HSE run on •N≡Al2Ga dangling bond with an added F, near the interface of SiO2 on polar-face Al0.25Ga0.75N, 1.0 Å into the Al0.25Ga0.75N from its (000-1) nitrogen-face interface with SiO2 (interface 2) (remark: one site in one model; the site was built around H, so may be tight; a lower structure may be missing; not checked against measurements) finished: F binding energy (positive if bound) relative to interstitial F 4.8 Å into Al0.25Ga0.75N, Fermi level at the Al0.25Ga0.75N VBM = 2.92 eV, energy gained by moving F from an interstitial site 4.8 Å into Al0.25Ga0.75N to the bound site, E_F at the gap centre of Al0.25Ga0.75N = 0.99 eV